Simulation summary

Crystal, Case, Method, Remark, Result
the aqueous equilibrium [Bi(C4H5O6)(H2O)7]²⁺ ⇌ [Bi(C4H4O6)(H2O)5]⁺ + 2 H2O + H⁺, "ligand, in any protonation state: L-tartrate", LC-ωPBE-D3(BJ)/SMD//B3LYP-D4 with no outer waters and a literature proton hydration energy, the same calculation in ωB97M-V/SMD missed its lab check; the method's mean absolute error on like measurements is 4.1 log units, pKa value at 25 °C -4.7
acid ionization [Pd(C3H2O4)(H2O)2](aq) ⇌ H⁺(aq) + [Pd(C3H2O4)(OH)(H2O)]⁻(aq), "ligand, in any protonation state: malonate", r2SCAN-D4/SMD//B3LYP-D4 with no outer waters and a literature proton hydration energy, the same calculation in ωB97M-V/SMD missed its lab check; the method's mean absolute error on like measurements is 4.0 log units, pKa value at 25 °C 5.1
reaction [Ru(C2H8N2)2(H2O)2]³⁺ ⇌ [Ru(C2H8N2)2(OH)(H2O)]²⁺ + H⁺ in aqueous solution, "ligand, in any protonation state: ethylenediamine", PBE0-D3(BJ)/SMD//B3LYP-D4 with 12 explicit outer waters, the same calculation in ωB97M-V/SMD missed its lab check; the method's mean absolute error on like measurements is 2.2 log units, pKa value at 25 °C 0.5
the aqueous equilibrium [Sn(C3H2O4)(H2O)2] ⇌ [Sn(C3H2O4)(OH)]⁻ + H2O + H⁺, "ligand, in any protonation state: malonate", r2SCAN-D4/SMD//B3LYP-D4 with no outer waters and a literature proton hydration energy, the same calculation in ωB97M-V/SMD missed its lab check; the method's mean absolute error on like measurements is 4.0 log units, pKa value at 25 °C 2.6
reaction [Sr(NH2OH)(H2O)7]²⁺ ⇌ [Sr(NH2OH)(OH)(H2O)6]⁺ + H⁺ in aqueous solution, "ligand, in any protonation state: hydroxylamine", PBE0-D3(BJ)/SMD//B3LYP-D4 with no outer waters and a literature proton hydration energy, the same calculation in ωB97M-V/SMD missed its lab check; the method's mean absolute error on like measurements is 4.1 log units, pKa value at 25 °C 14.1
ionization equilibrium [Ca(C2HO4)(H2O)6]⁺ ⇌ H⁺ + [Ca(C2O4)(H2O)6] in aqueous media, "ligand, in any protonation state: oxalate", PBE0-D3(BJ)/SMD//B3LYP-D4 with 12 explicit outer waters, the same calculation in ωB97M-V/SMD missed its lab check; the method's mean absolute error on like measurements is 2.2 log units, pKa value at 25 °C 2.0
acid ionization [WOCl(OH)2(H2O)2](aq) ⇌ H⁺(aq) + [WOCl(OH)3(H2O)]⁻(aq), -, PBE0-D3(BJ)/SMD//B3LYP-D4 with no outer waters and a literature proton hydration energy, the same calculation in ωB97M-V/SMD missed its lab check; the method's mean absolute error on like measurements is 4.1 log units, pKa value at 25 °C 3.5
ionization equilibrium [Ba(OH)(H2O)7]⁺ ⇌ H⁺ + [Ba(OH)2(H2O)6] in aqueous media, -, PBE0-D3(BJ)/SMD//B3LYP-D4 with 12 explicit outer waters, the same calculation in ωB97M-V/SMD missed its lab check; the method's mean absolute error on like measurements is 2.2 log units, pKa value at 25 °C 14.7
reaction [Ce(HO2)(H2O)7]³⁺ ⇌ [Ce(O2)(H2O)7]²⁺ + H⁺ in aqueous solution, "ligand, in any protonation state: peroxide", ωB97M-V/SMD//B3LYP-D4 with 12 explicit outer waters, this method missed its lab check; the method's mean absolute error on like measurements is 1.6 log units, pKa value at 25 °C -2.1; standard Gibbs free energy change for the reaction at 25 °C -12.0 kJ/mol
the aqueous equilibrium [In(CH2N5)(CH3N5)(OH)(H2O)3]⁺ ⇌ [In(CH2N5)2(OH)(H2O)3] + H⁺, "ligand, in any protonation state: 5-aminotetrazolate", r2SCAN-D4/SMD//B3LYP-D4 with no outer waters and a literature proton hydration energy, the same calculation in ωB97M-V/SMD missed its lab check; the method's mean absolute error on like measurements is 4.0 log units, pKa value at 25 °C 5.1
reaction [Ru(SO4)2(H2O)4]⁻(aq) ⇌ [Ru(SO4)2(OH)(H2O)3]²⁻(aq) + H⁺(aq), "ligand, in any protonation state: sulfate", ωB97M-V/SMD//B3LYP-D4 with 12 explicit outer waters, this method missed its lab check; the method's mean absolute error on like measurements is 1.6 log units, pKa value at 25 °C 6.9; standard Gibbs free energy change for the reaction at 25 °C 39.7 kJ/mol
ionization equilibrium [Pb(H2PO4)(H2O)4]⁺ ⇌ H⁺ + [Pb(HPO4)(H2O)4] in aqueous media, "ligand, in any protonation state: phosphate", ωB97M-V/C-PCM//B3LYP-D4 with no outer waters and a literature proton hydration energy, the same calculation in ωB97M-V/SMD missed its lab check, pKa value at 25 °C 3.1
ionization equilibrium [Y(SO4)(H2O)7]⁺ ⇌ H⁺ + [Y(SO4)(OH)(H2O)6] in aqueous media, "ligand, in any protonation state: sulfate", r2SCAN-D4/SMD//B3LYP-D4 with 12 explicit outer waters, the same calculation in ωB97M-V/SMD missed its lab check; the method's mean absolute error on like measurements is 2.6 log units, pKa value at 25 °C 4.4
the aqueous equilibrium [TaO(C3H2O4)(OH)2(H2O)]⁻ ⇌ [TaO(C3H2O4)(OH)3]²⁻ + H⁺, "ligand, in any protonation state: malonate", LC-ωPBE-D3(BJ)/SMD//B3LYP-D4 with no outer waters and a literature proton hydration energy, the same calculation in ωB97M-V/SMD missed its lab check; the method's mean absolute error on like measurements is 4.1 log units, pKa value at 25 °C 9.2
ionization equilibrium [Mn(H3SiO4)(H2O)5]⁺ ⇌ H⁺ + [Mn(H3SiO4)(OH)(H2O)4] in aqueous media, "ligand, in any protonation state: silicate", r2SCAN-D4/SMD//B3LYP-D4 with no outer waters and a literature proton hydration energy, the same calculation in ωB97M-V/SMD missed its lab check; the method's mean absolute error on like measurements is 4.0 log units, pKa value at 25 °C 10.4
the aqueous equilibrium [Cu(C3H4N2)2(H2O)4]²⁺ ⇌ [Cu(C3H4N2)2(OH)(H2O)2]⁺ + H2O + H⁺, "ligand, in any protonation state: imidazole", r2SCAN-D4/SMD//B3LYP-D4 with no outer waters and a literature proton hydration energy, the same calculation in ωB97M-V/SMD missed its lab check; the method's mean absolute error on like measurements is 4.0 log units, pKa value at 25 °C 5.4
ionization equilibrium [Sn(C6H5O2)(H2O)2]⁺ ⇌ H⁺ + [Sn(C6H4O2)(H2O)2] in aqueous media, "ligand, in any protonation state: catecholate", DLPNO-CCSD(T)/CBS//B3LYP-D4 plus ωB97M-V/SMD solvation with no outer waters and a literature proton hydration energy, the same calculation in ωB97M-V/SMD missed its lab check; the method's mean absolute error on like measurements is 4.4 log units, pKa value at 25 °C -1.1
the aqueous equilibrium [Hg(HSO4)(H2O)5]⁺ ⇌ [Hg(SO4)(H2O)5] + H⁺, "ligand, in any protonation state: sulfate", ωB97M-V/C-PCM//B3LYP-D4 with no outer waters and a literature proton hydration energy, the same calculation in ωB97M-V/SMD missed its lab check, pKa value at 25 °C -4.9
ionization equilibrium [Pt(C2H4NO2)(H2O)2]⁺ ⇌ H⁺ + [Pt(C2H4NO2)(OH)(H2O)] in aqueous media, "ligand, in any protonation state: glycinate", ωB97M-V/SMD//B3LYP-D4 with 12 explicit outer waters plus a DLPNO-CCSD(T) correction found without them, the same calculation in ωB97M-V/SMD missed its lab check; the method's mean absolute error on like measurements is 1.9 log units, pKa value at 25 °C 6.3
acid dissociation [Ag(NO3)(H2O)3] ⇌ [Ag(NO3)(OH)]⁻ + H⁺ + 2 H2O in water, "ligand, in any protonation state: nitrate", LC-ωPBE-D3(BJ)/SMD//B3LYP-D4 with no outer waters and a literature proton hydration energy, the same calculation in ωB97M-V/SMD missed its lab check; the method's mean absolute error on like measurements is 4.1 log units, pKa value at 25 °C 10.7
reaction [Co(CH2N5)(H2O)5]²⁺ ⇌ [Co(CH2N5)(OH)(H2O)4]⁺ + H⁺ in aqueous solution, "ligand, in any protonation state: 5-aminotetrazolate", LC-ωPBE-D3(BJ)/SMD//B3LYP-D4 with no outer waters and a literature proton hydration energy, "the same calculation in ωB97M-V/SMD missed its lab check; the method's mean absolute error on like measurements is 4.1 log units; a ligand is largely a radical, so the oxidation state is only formal; a structure keeps a stray imaginary mode", pKa value at 25 °C 6.5
ionization equilibrium [Cr(C6H4O2)(H2O)4]⁺ ⇌ H⁺ + [Cr(C6H4O2)(OH)(H2O)3] in aqueous media, "ligand, in any protonation state: catecholate", LC-ωPBE-D3(BJ)/SMD//B3LYP-D4 with no outer waters and a literature proton hydration energy, the same calculation in ωB97M-V/SMD missed its lab check; the method's mean absolute error on like measurements is 4.1 log units, pKa value at 25 °C 6.2
equilibrium [Cr(C2H8NO)(OH)(H2O)4]³⁺ ⇌ [Cr(C2H6NO)(H2O)4]²⁺ + H2O + H⁺ in aqueous solution, "ligand, in any protonation state: ethanolamine", PBE0-D3(BJ)/SMD//B3LYP-D4 with no outer waters and a literature proton hydration energy, the same calculation in ωB97M-V/SMD missed its lab check; the method's mean absolute error on like measurements is 4.1 log units, pKa value at 25 °C -2.0
reaction [Hf(C3H2O4)(H2O)6]²⁺ ⇌ [Hf(C3H2O4)(OH)(H2O)5]⁺ + H⁺ in aqueous solution, "ligand, in any protonation state: malonate", ωB97M-V/SMD//B3LYP-D4 with no outer waters and a literature proton hydration energy, this method missed its lab check; the method's mean absolute error on like measurements is 4.1 log units, pKa value at 25 °C -1.7; standard Gibbs free energy change for the reaction at 25 °C -9.8 kJ/mol